DFT (r2SCAN) run on B1 scandium monosulfide, +2% biaxial strain parallel to (001) finished: density of states within about 0.2 eV of the Fermi energy = 0.545 states/eV per atom, mean magnitude of the group velocity on the Fermi surface = 7.076 10⁵ m/s, energy relative to the unstrained structure = 10.71 meV/atom, avg. in-plane stress (+ = tension) = 4.807 GPa
DFT-PBEsol run on AgCu2Ti (F-43m) finished: density of states within about 0.2 eV of the Fermi energy = 0.803 states/eV per atom, mean magnitude of the group velocity on the Fermi surface = 3.170 10⁵ m/s
DFT (LDA) run on CrNb2Hf2N5 (I4/mmm), +1.2% biaxial strain parallel to (001) finished: density of states within about 0.2 eV of the Fermi energy = 0.444 states/eV per atom, spin polarization P close to the Fermi level = 4.00 %, largest atomic spin magnetic moment = 2.057 Bohr magnetons
LAK run on Nb2Ti3C2N3 (Imm2) finished: density of states within about 0.2 eV of the Fermi energy = 0.393 states/eV per atom
DFT-PBE run on AgAuNi2 (Pmm2) finished: density of states within about 0.2 eV of the Fermi energy = 1.149 states/eV per atom, mean magnitude of the group velocity on the Fermi surface = 2.434 10⁵ m/s, spin polarization P close to the Fermi level = -62.01 %, largest atomic spin magnetic moment = 0.407 Bohr magnetons
DFT (r2SCAN) run on TiYAl2O6 (P4/mmm), at 20 GPa finished: density of states within about 0.2 eV of the Fermi energy = 0.123 states/eV per atom, spin polarization P close to the Fermi level = 100 %, largest atomic spin magnetic moment = 0.922 Bohr magnetons
DFT (r2SCAN) run on gallium antimonide (GaSb) (R-3m) finished: density of states within about 0.2 eV of the Fermi energy = 0.481 states/eV per atom, mean magnitude of the group velocity on the Fermi surface = 13.59 10⁵ m/s
DFT-PBEsol run on W4N3 (I4/mmm) finished: density of states within about 0.2 eV of the Fermi energy = 0.681 states/eV per atom
DFT-PBEsol run on Mg2Ag3In3 (P-6m2), +1.2% biaxial strain in the (0001) plane finished: density of states within about 0.2 eV of the Fermi energy = 0.299 states/eV per atom
BLYP run on NiPtFe6 (P-6m2) finished: density of states within about 0.2 eV of the Fermi energy = 1.511 states/eV per atom, spin polarization P close to the Fermi level = 51.03 %, largest atomic spin magnetic moment = 1.398 Bohr magnetons
SCAN run on In2PtLi (Fm-3m) finished: density of states within about 0.2 eV of the Fermi energy = 0.218 states/eV per atom, mean magnitude of the group velocity on the Fermi surface = 12.22 10⁵ m/s
DFT-PBE run on antifluorite magnesium stannide, [001], [110] shear strain component = +1.5% finished: density of states within about 0.2 eV of the Fermi energy = 0.092 states/eV per atom, energy relative to the unstrained structure = 0.550 meV/atom, σ_shear = 0.435 GPa
DFT-PBEsol run on FeBi2AlO6 (R3), external pressure of 20 GPa finished: density of states within about 0.2 eV of the Fermi energy = 0.441 states/eV per atom, spin polarization P close to the Fermi level = -99.96 %, largest atomic spin magnetic moment = 0.844 Bohr magnetons
DFT-PBEsol run on Zr3CN2 (P-3m1), uniaxially strained by +0.75% along [1-100] finished: density of states within about 0.2 eV of the Fermi energy = 0.298 states/eV per atom, energy relative to the unstrained structure = 0.794 meV/atom, σ (uniaxial, tension positive) = 2.964 GPa
DFT (LDA) run on CdSiSeTe2 (R3m), -3.6% biaxial strain in (0001), no Poisson relaxation (remark: doubtful: the k-mesh, or the interpolation on it, may be too coarse) finished: density of states within about 0.2 eV of the Fermi energy = 0.375 states/eV per atom
DFT-PBEsol run on Ti2ZrTaSi4 (Pmmm) finished: density of states within about 0.2 eV of the Fermi energy = 0.570 states/eV per atom
PBE+D3(BJ) run on SbVSe4 (P-6m2), uniaxially strained by +0.5% along [11-20] finished: density of states within about 0.2 eV of the Fermi energy = 0.432 states/eV per atom, spin polarization P close to the Fermi level = -22.57 %, largest atomic spin magnetic moment = 0.969 Bohr magnetons, energy relative to the unstrained structure = 0.193 meV/atom, σ (uniaxial, tension positive) = 0.466 GPa
optB88-vdW run on ReWS3Se (P3m1) finished: density of states within about 0.2 eV of the Fermi energy = 0.481 states/eV per atom
DFT-PBEsol run on Nb2CN (R-3m), +1.6% uniaxial strain along [0001], other dimensions held finished: density of states within about 0.2 eV of the Fermi energy = 0.318 states/eV per atom, mean magnitude of the group velocity on the Fermi surface = 7.133 10⁵ m/s, energy relative to the unstrained structure = 4.317 meV/atom, σ (uniaxial, tension positive) = 7.891 GPa
DFT-PBEsol run on CoCu (P-6m2) finished: density of states within about 0.2 eV of the Fermi energy = 1.038 states/eV per atom, mean magnitude of the group velocity on the Fermi surface = 3.126 10⁵ m/s, spin polarization P close to the Fermi level = -66.32 %, largest atomic spin magnetic moment = 1.592 Bohr magnetons
DFT-PBE run on CuTa2 (P4/mmm) finished: density of states within about 0.2 eV of the Fermi energy = 0.634 states/eV per atom, mean magnitude of the group velocity on the Fermi surface = 4.451 10⁵ m/s, shear modulus (VRH average) = 48.00 GPa, aggregate Young's modulus Y (VRH) = 131.1 GPa, C11 = 231.6 GPa, C12 = 133.1 GPa
DFT-PBE run on WLa2S6 (R-3), external pressure of 3 GPa (remark: doubtful) finished: density of states within about 0.2 eV of the Fermi energy = 0.193 states/eV per atom
DFT-PBEsol run on NiCoSi2 (P4/mmm), -1.2% biaxial strain parallel to (100) finished: density of states within about 0.2 eV of the Fermi energy = 0.517 states/eV per atom, energy relative to the unstrained structure = 1.223 meV/atom, avg. in-plane stress (+ = tension) = -1.393 GPa
DFT-PBEsol run on SnSi2 (Imma), [100], [001] shear strain component = +1.5% finished: density of states within about 0.2 eV of the Fermi energy = 0.123 states/eV per atom, energy relative to the unstrained structure = 0.876 meV/atom, σ_shear = 0.750 GPa